the transition state of the gas-phase reaction Si(CH3)3(N(CH3)2) + Si(NH2)(OSiH3)3 → Si(CH3)3(NH2) + Si(OSiH3)3(N(CH3)2), singlet path; second reactant: a molecular model of an amino group on oxide; surface modeled: silicon oxynitride
functional: ωB97X-D3(BJ)
Si-N distance (longer forming bond): 2.00 Å
Si-N Mayer bond order (longer forming bond): 0.69

activated complex in the gas-phase reaction between NH₃ and Si(OCH₃)(OSiH₃)₃ yielding CH₃OH and Si(NH₂)(OSiH₃)₃, singlet path; second reactant: a molecular model of a methoxy group; surface modeled: silica
functional: ωB97X-D3(BJ)
length of the developing silicon–nitrogen bond: 1.88 Å
Si–N Mayer bond order (forming bond): 0.81

reactant complex of the gas-phase reaction Si(CH3)3(NHSi(CH3)3) + SiH3OH → Si(CH3)3(OSiH3) + Si(CH3)3(NH2), singlet; second reactant: a molecular model of a lone silanol, in its smallest model; surface modeled: silica
functional: ωB97X-D3(BJ)
scissile Si–N bond distance: 1.76 Å
MBO(Si–N) for the bond broken during the reaction: 0.98
scissile H–O bond distance: 0.98 Å
MBO(H–O) for the bond broken during the reaction: 0.87
Si–O distance (bond formed in the reaction): 3.67 Å
Mayer bond order for the silicon–oxygen bond established in the course of the reaction: 0.02

first transition state in the aqueous cleavage of the Si-N bond of Si(OH)3-NH2 (a cluster model of silicon nitride) by acid hydrolysis with H3O⁺, 3 further explicit waters, etchant at 1 mol/L, associative path; at this point: Si-O forms
functional: B3LYP-D4/C-PCM
interatomic distance r(Si-N) for the bond to the departing group: 1.868 Å
absolute value of the imaginary frequency: 133 1/cm
r(Si–O, forming): 2.343 Å
angle between the incoming and leaving groups at the reaction center: 176 °

second Si–N cleavage intermediate of Si(NH₂)₂(OH)-NHSiH₃ (SiN_x cluster model) in aqueous medium with H₃PO₄ as the attacking reagent, 3 further explicit waters, etchant at 1 mol/L, associative path; at this point: adduct
functional: B3LYP-D4/C-PCM
interatomic distance r(Si-N) for the bond to the departing group: 1.970 Å

second transition state in the aqueous cleavage of the Si-N bond of Si(OH)3-NH2 (a cluster model of silicon nitride) by F⁻, 1 further explicit water, etchant at 1 mol/L, associative path; at this point: H transfer
functional: B3LYP-D4/C-PCM
interatomic distance r(Si-N) for the bond to the departing group: 1.885 Å
absolute value of the imaginary frequency: 1048 1/cm

the fourth transition state in the aqueous cleavage of the Si-N bond of Si(NHSiH3)(NH2)2-NH2 (a cluster model of silicon nitride) by acid hydrolysis with H3O⁺, 3 further explicit waters, etchant at 1 mol/L, associative path; at this point: Si-N breaks
functional: B3LYP-D4/C-PCM
interatomic distance r(Si-N) for the bond to the departing group: 2.845 Å
absolute value of the imaginary frequency: 110 1/cm

gaseous Si(NMe2)3(OtBu)
functional: PBE0-D3(BJ)
Si-N bond distance, center to ligand: 1.719 Å
Si-O bond distance, center to ligand: 1.639 Å
partial charge on the central Si from IAO population analysis: 1.55 e
Bader charge of the central Si atom: 3.18 e

the first transition state in the aqueous cleavage of the Si-N bond of Si(OH)3-NH2 (a cluster model of silicon nitride) by HF2⁻, 3 further explicit waters, etchant at 1 mol/L, associative path; at this point: Si-F forms
functional: B3LYP-D4/C-PCM
interatomic distance r(Si-N) for the bond to the departing group: 1.864 Å
absolute value of the imaginary frequency: 131 1/cm
r(Si–F, forming): 2.478 Å
angle between the incoming and leaving groups at the reaction center: 168 °

the first intermediate in the aqueous cleavage of the Si-N bond of Si(NH2)3-NHSi(OH)3 (a cluster model of silicon nitride) by water (helped by H3PO4), 3 further explicit waters, etchant at 1 mol/L, associative path; at this point: adduct
functional: B3LYP-D4/C-PCM
interatomic distance r(Si-N) for the bond to the departing group: 1.734 Å
internuclear separation R(Si–O) of the new bond: 1.802 Å
entering group–reaction centre–leaving group bond angle: 89 °

intermediate in the aqueous cleavage of the Si-N bond of Si(OH)3-N(SiH3)2 (a cluster model of silicon nitride) by H3PO4, 3 further explicit waters, etchant at 1 mol/L, associative path; at this point: adduct
functional: B3LYP-D4/C-PCM
interatomic distance r(Si-N) for the bond to the departing group: 2.092 Å

sixth transition state in the aqueous cleavage of the Si-N bond of Si(NHSiH3)2(OH)-NHSiH3 (a cluster model of silicon nitride) by water (helped by H3PO4), 3 further explicit waters, etchant at 1 mol/L, associative path; at this point: Si-N breaks
functional: B3LYP-D4/C-PCM
interatomic distance r(Si-N) for the bond to the departing group: 2.506 Å
absolute value of the imaginary frequency: 146 1/cm